DFT results

| crystal | space group | system | functional | result |
|---|---|---|---|---|
| β-Si3N4 | P63/m | Tc on Si's site, charge -2, spin 1/2, about C1 symmetry | r2SCAN on HSE06 geometries | total spin-up minus spin-down population of the N atoms 0.21 electrons; total spin-up minus spin-down population of the Si atoms 0.07 electrons; total spin-up minus spin-down population of the Tc atoms 0.72 electrons |
| rutile SnO2 | P42/mnm | N on O's site next to N on O's site, charge +2, spin 1, about C1 symmetry | DD-PBE0 on HSE06 geometries | total spin-up minus spin-down population of the N atoms 1.64 electrons; total spin-up minus spin-down population of the O atoms 0.23 electrons; total spin-up minus spin-down population of the Sn atoms 0.13 electrons |